DFT results

With PET-OMAD-S+D3(BJ) (machine-learned potential), we obtain for a neutral In-on-Sb antisite (site 3 of 7) in InGa6Sb7 (R3m) (42-atom cell, from the pure elements) an E_f of 1.44 eV.
Calculations on a neutral Ti-site vacancy in TiVSi₄ (C2/m, No. 12) (36-atom supercell, elemental reference states) with mBEEF (remark: doubtful: it includes the strain energy of another functional's geometry) yield an E_f of 2.08 eV.
With DFT (LDA), we obtain for a neutral H interstitial in KH (Fm-3m) (32-atom cell, K-rich) (remark: doubtful: it includes the strain energy of another functional's geometry) an E_f of 1.97 eV.
Calculations on a neutral Sn-site vacancy (7-fold site) in Rh₃Sn₇ (Im3̄m, No. 229) (Sn-rich case, periodic cell with 40 atoms) with r²SCAN+SOC (remark: doubtful: it includes the strain energy of another functional's geometry) yield an E_f of 0.34 eV.
With DFT (LDA), we obtain for a neutral Pb-on-Te antisite (site 3 of 4) in Pb₅SnS₂Te₄ (Pm, No. 6) (24-atom supercell, elemental reference states) (remark: doubtful: it includes the strain energy of another functional's geometry) an E_f of 2.21 eV.
Calculations on a neutral Co-site vacancy (site 5 of 5) in NbCo₃ (P3m1, No. 156) (Co-rich case, periodic cell with 36 atoms) with DFT-r2SCAN (remark: not the ground state; doubtful) yield an E_f of 2.12 eV.
With MACE-MPA-0 (machine-learned potential), we obtain for a neutral O-site vacancy (site 3 of 3) in Ruddlesden–Popper K₂SrTa₂O₇ (24-atom supercell, elemental reference states) an E_f of 6.13 eV.
Calculations on a neutral Na-site vacancy (next to 2 Cl and 4 H) in Na₅HCl₄ (I4/mmm, No. 139) (30-atom supercell, elemental reference states) with r²SCAN+D3(BJ) yield an E_f of 3.35 eV.
Calculations on a neutral O-site vacancy (next to 2 Cr) in WCr₂BiO₈ (Cmmm, No. 65) (24-atom supercell, elemental reference states) with DFT-HSE06 (remark: doubtful: it includes the strain energy of another functional's geometry) yield an E_f of 0.65 eV.
With DFT-PBEsol, we obtain for a neutral vanadium-on-Ta antisite in TaVO₅ (Pmc2₁, No. 26) (28-atom supercell, elemental reference states) an E_f of 1.57 eV.
With DFT-HSE06, we obtain for a neutral O interstitial in Ca2YCu2 (P4/mbm) (30-atom cell, from the pure elements) (remark: doubtful: it includes the strain energy of another functional's geometry) an E_f of -5.82 eV.
With DFT-r2SCAN, we obtain for neutral H at an interstitial site in MnRh₅Se₈ (I4̄m2, No. 119) (28-atom supercell, elemental reference states) (remark: doubtful: it includes the strain energy of another functional's geometry) an E_f of -0.15 eV.